Simulation summary

compound, case, method, remark, result
Pm-3n Mo3Ga(110) on Pnma SrY2O4(001), -, r²SCAN+rVV10, this method failed a lab check: work of separation, interfacial work of separation 1.75 J/m^2
AlAs0.125P0.75Sb0.125/Sn0.0625Ge0.9375 heterojunction (substrate: Ge(110)), -, HSE06 + spin-orbit coupling, this method failed a lab check: barrier for electrons, CBM of Sn0.0625Ge0.9375 relative to AlAs0.125P0.75Sb0.125 0.121 eV
Zr3Rh on amorphous HfSiO4, -, r2SCAN, a learned potential made the glass, Φm of the separated electrode 3.283 eV; work of separation W_sep without relaxation 2.624 J/m^2
C-for-Ge or C-for-Si substitution at the heterointerface of SiO2 on (001)-oriented Si0.75Ge0.25, 1.66 x 10^14 cm^-2, r2SCAN, energies inside the oxide are probably several eV too high; an idealized interface; this method failed its lab check, energy difference ΔE (Ge site in the bulk-like region of Si0.75Ge0.25 minus main interfacial site) 0.95 eV; energy difference ΔE (Si site in the bulk-like region of Si0.75Ge0.25 minus main interfacial site) 0.99 eV; relative energy (Ge-site substitution in the 6th Si0.75Ge0.25 atomic layer vs. main interfacial site) 0.95 eV; energy on the Ge site in the third Si0.75Ge0.25 atomic layer relative to the main interface site 0.85 eV; energy for Ge-site substitution in the second Si0.75Ge0.25 atomic layer with respect to the main interfacial site 0.24 eV; energy for Si-site substitution in the second Si0.75Ge0.25 atomic layer with respect to the main interfacial site 0.00 eV
P6/mmm BaAg5(0001) on P6/mmm ThNi2(10-11), -, r²SCAN+rVV10, -, interfacial work of separation 2.13 J/m^2; shortest interatomic distance across the interface 2.55 angstrom; Φ(BaAg5) − Φ(ThNi2) 0.74 eV
"crystalline W3AlC4/a-HfO2 interface, with 7 interfacial O atoms per nm²", -, r²SCAN with HSE06 band edges, a learned potential made the glass; doubtful, p-type Schottky barrier height 3.852 eV
a-Ta0.6La0.4O2.1/Si3Ge interface, -, dielectric-dependent PBE0, a learned potential made the glass; this method failed its lab check, calculated Eg of the dielectric 5.866 eV
Fd-3m ZnFe2O4(100) on I4/mmm SnF4(001), -, r²SCAN+rVV10, -, interfacial work of separation 1.48 J/m^2; shortest interatomic distance across the interface 1.90 angstrom; interfacial dipole shift -1.60 eV
interfacial H interstitial in the graded model of SiO2 on Si(001), 1.69 x 10^14 cm^-2, HSE06, another sort of site lies lower; energies inside the oxide are probably several eV too high; a lone dopant may differ; an idealized interface; this method failed its lab check, ΔE (main interface site → interstitial site in Si interior) 0.56 eV; E(interstitial at interface) − E(main interface site) 0.00 eV; energy of the dopant on an interfacial O site with respect to the main interface site -0.20 eV; ΔE (interstitial in SiO2 interior minus main interface site) 1.05 eV
interfacial S occupying the As site at the Au(001)/GaAs(001) contact, 1.56 x 10^14 cm^-2, r2SCAN, the reference site may not be converged; a lone dopant may differ; an idealized interface; this method failed its lab check on Si and Ge, segregation energy from bulk GaAs -0.92 eV
Li(110) on Hf-ended SrHfO3(101) (orthorhombic perovskite structure), -, r²SCAN+rVV10 with HSE06 band edges, -, n-type Schottky barrier height 1.02 eV
P42/mnm CrO2(100) on P63/mmc V2AlC(10-10), -, r²SCAN+rVV10, -, interfacial work of separation 2.61 J/m^2; shortest interatomic distance across the interface 1.78 angstrom; Φ(CrO2) − Φ(V2AlC) 2.15 eV
P41212 TeO2(101) on top of R-3m Ba3V2O8(0001), -, r²SCAN+rVV10 with HSE06 band edges, -, VBM of TeO2 relative to Ba3V2O8 0.29 eV; CBM of TeO2 relative to Ba3V2O8 -0.93 eV
V2C on AlN(0001), -, r2SCAN, -, specific interfacial energy 2.85 J/m^2
WSe2 monolayer supported on Ru(10-11), -, r²SCAN+rVV10, -, ideal work of separation (unrelaxed) 1.302 J/m^2; interlayer distance 2.303 angstrom; contact work function 5.045 eV; sheet-induced vacuum level shift -0.713 eV
CoTl/a-HfO2 interface, -, r2SCAN, a learned potential made the glass; this method failed a lab check: effective work function on HfO₂, gate electrode EWF 3.946 eV
1L-HfS3/1L-Bi2Te2S, -, r²SCAN+rVV10 with HSE06 band edges, this method failed a lab check: barrier for holes, VBM of Bi2Te2S relative to HfS3 0.908 eV
Fddd Ag2SeO4(011) on top of Fd-3m ZnFe2O4(110), -, r²SCAN+rVV10 with HSE06 band edges, -, VBM of Ag2SeO4 relative to ZnFe2O4 -0.55 eV; CBM of Ag2SeO4 relative to ZnFe2O4 -1.41 eV
Pnma YScO3(001) on R-3m CdCN2(11-20), -, r²SCAN+rVV10, -, interfacial work of separation 1.36 J/m^2; shortest interatomic distance across the interface 2.08 angstrom; interfacial dipole shift 0.71 eV
Cmcm InBr(010) on top of P-421m BaS3(001), -, r²SCAN+rVV10 with HSE06 band edges, -, VBM of InBr relative to BaS3 1.95 eV; CBM of InBr relative to BaS3 0.80 eV
AlSb0.8125As0.1875/Ga0.625Al0.375Sb heterojunction (substrate: In0.125Ga0.875Sb(001)), -, HSE06 + spin-orbit coupling, -, CBM of Ga0.625Al0.375Sb relative to AlSb0.8125As0.1875 -0.044 eV; VBM of AlSb0.8125As0.1875 relative to Ga0.625Al0.375Sb -0.340 eV; calculated bandgap of AlSb0.8125As0.1875 1.368 eV; calculated bandgap of Ga0.625Al0.375Sb 0.983 eV
I4/mmm Pt2Si(100) on I4/mmm Sr2TiO4(001), -, r²SCAN+rVV10, -, shortest interatomic distance across the interface 1.66 angstrom; interfacial dipole shift 3.13 eV
interface between V3Rh and diamond(111), -, r²SCAN with HSE06 band edges, this method failed its lab check, n-type Schottky barrier height 3.84 eV; p-type Schottky barrier height 1.46 eV
Pm-3m Ni3Si(111) on P63/mmc MnTe(0001), -, r²SCAN+rVV10, this method failed a lab check: work of separation, interfacial work of separation 1.65 J/m^2